Computed values

* bare cubic TaN(100), distorted, surface Ta atom (bonded to 5 N, and to N of the adsorbate; 0.6 Å below the adsorbate-free surface's top heavy atom; one of 2 alike) beside intact adsorbed N2H4, coverage 0.65 per nm²: RPBE ΔSCF on r2SCAN+rVV10 geometries (remark: its lab check passed, but had no case like this; the thin slab distorts; the surface is metastable, as it has a lower form; the slab is probably too thin, so it may be 0.4 eV off) Ta 4f7/2 BE shift from the substrate signal -0.26 eV